Calculated properties

optB88-vdW run on ScNbS4 [P2/m], isolated sheet, layer count 3 finished: density of states within about 0.2 eV of the Fermi level = 0.120 states/eV per atom
r²SCAN run on Cs3P2Cl9 [P-3m1] finished: lattice constant a = 7.407 Å, lattice constant c = 8.879 Å, density = 3.069 g/cm³, mean distance to the nearest neighbour = 2.610 Å, mean distance from Cl to its nearest neighbour = 2.382 Å
PBE0@PBE run on ordered InSe0.75S0.25, isolated sheet (remark: doubtful) finished: electron affinity = 3.83 eV
HSE06@PBE run on aluminum(III) oxide, thin (100)-oriented layer, ≈12 Å thick, Al → Ga substitution at the outermost Al sites finished: electron affinity = 2.97 eV
r²SCAN run on lutetium disilicide [P6/mmm] finished: density of states within about 0.4 eV of the Fermi level = 0.447 states/eV per atom
MACE-MPA-0 (machine-learned potential) run on ordered Ta0.5Nb0.5C [R-3m], O_i^0, 28 atoms per supercell, pure elements as reference finished: defect formation energy = 2.27 eV
PBE run on TiAl4(100) [C2/m], t_film = 3.6 Å finished: density of states within about 0.2 eV of the Fermi level = 1.053 states/eV per atom
PBEsol run on zirconium(I) chloride, S_Cl in a sheet, 5.56% S-doped finished: density of states within about 0.4 eV of the Fermi level = 0.195 states/eV per atom
PET-MAD-S 1.6 (machine-learned potential) run on NbW3 [Fm-3m] finished: transverse speed of sound in a polycrystal = 2.493 km/s, elastic Debye temperature = 325.4 K
GFN1-xTB (tight binding) run on CSi3 [R3m], Va_Si^0 (next to 3 C), 28-atom host supercell (remark: doubtful: it relaxed to a cell whose proportions differ from the given one's by over 8%) finished: density of states within about 0.4 eV of the Fermi level = 0.114 states/eV per atom
PBEsol run on BSbO4(100) [I-4], t_film = 4.8 Å finished: ionization energy = 6.34 eV
PBE run on polar orthorhombic zirconium(IV) oxide (remark: doubtful: it includes the strain energy of another functional's geometry) finished: energy of formation = -3.42 eV/atom; vs measured: ZrO2 (α, monoclinic, P21/c): formation enthalpy -263.04 kcal/mol (single crystal, 298.15 K)
r²SCAN run on ZrW2 [Fd-3m], W_Zr^0, 24-atom host supercell finished: density of states within about 0.4 eV of the Fermi level = 0.433 states/eV per atom
PBE run on zinc selenate(001) [P2/c], t_film = 4.8 Å (remark: doubtful: the cells may differ in a second way, such as a distortion that only some of them made, so their differences needn't come from the stated change) finished: electron affinity = 5.32 eV
PBEsol run on α-trisilicon tetranitride [P31c] (remark: doubtful: it includes the strain energy of another functional's geometry) finished: energy of formation = -1.21 eV/atom; vs measured: formation enthalpy -828.9 kJ/mol, or -1.227 eV/atom (α)
PBEsol run on TaVO5(010) [P21/m], t_film = 5.6 Å finished: surface energy = 0.56 J/m2